Q: What does r²SCAN molecular dynamics give for one impact of a neutral 50 eV Ar atom on rearranged form of amorphous Si3N4 with NH2 and NH (incident at 75° from the normal, on a line that passes 0.93 Å from H 0.8 Å below the top and 1.55 Å from N 1.4 Å below the top, slab at 0 K) (remark: one trajectory, not a mean; a learned potential made the glass)?
A: The greatest recoil energy of any of the slab's H atoms is 1.52 eV.